Crystal & Symmetry & Functional & Result \\
\hline
YO(OH) & P21/m & DFT-r2SCAN & theoretical min. direct gap 4.84 eV \\
hexagonal Te₂Se & P6₃mc, No. 186 & r²SCAN+rVV10 & theoretical min. direct gap 0.65 eV; theoretical energy gap including spin-orbit interaction 0.30 eV \\
tetragonal Cu₂ZnSnS₄ (copper zinc tin sulfide) & P-42c, No. 112 & DFT-r2SCAN & theoretical min. direct gap 0.45 eV; theoretical energy gap including spin-orbit interaction 0.45 eV \\
monoclinic Cu₂AsO₄Cl & P2₁/m, No. 11 & DFT-r2SCAN & theoretical min. direct gap 0.87 eV \\